First-principles data

gaseous InMe2(NH2), name: amidodimethylindium by B2GP-PLYP-D3(BJ)//ωB97X-D3(BJ) (remark: not checked against measurements) -> vertical ionization energy 8.74 eV, adiabatic ionization energy 7.99 eV, adiabatic electron affinity 0.17 eV, anion vertical detachment energy 0.87 eV
gaseous BMe2(NCO), name: (isocyanato)dimethylborane by PBE0-D3(BJ)//ωB97X-D3(BJ) (remark: not checked against measurements) -> vertical ionization energy 10.17 eV, adiabatic ionization energy 9.71 eV